Simulation summary

HfZrO4 (hafnium zirconate) (space group P2_1), N(O) center, ordered alloy, substitution at a 2a site surrounded by 2 zirconium, 1 hafnium and 1 oxygen atoms, on average 2.21 Å away / hybrid DFT (HSE06) (remark: not checked against measurements) / zero-phonon line for electron capture in charge state 0: 3.55 eV / lattice reorganization energy λ (e⁻ capture, initial q = 0): 1.21 eV / ⟨ħω⟩ (e⁻ capture, initial q = 0): 54 meV / lower-bound estimate of the Huang–Rhys parameter S for electron trapping in charge state 0: 22.2 / classical electron capture barrier for charge state 0: 1.13 eV / luminescence peak if a centre of charge 0 captures an electron radiatively: 2.34 eV